{"formula": "low-cristobalite SiO2(101) (single-silanol coverage: 4.9 nm⁻²)", "case": "band of the torsion of OH bonded to Si (mixed with the bend of OH bonded to Hf; the lower in wavenumber of 2 such; one mode per cell) at the reacting site before the step O-Hf(C5H5)(OH)2* + H2O → O-Hf(OH)3* + CpH (earlier: HfCp(NMe2)3 binds at O-H and loses NMe2 as HNMe2, then H2O replaces the grafted group's NMe2 with OH, releasing HNMe2 (twice)), 1.6 nm² surface cell", "xc": "rev-vdW-DF2", "remark": "such values missed their lab check in r2SCAN+rVV10; less sure, as it couples to atoms that were held", "harmonic frequency [cm^-1]": 746}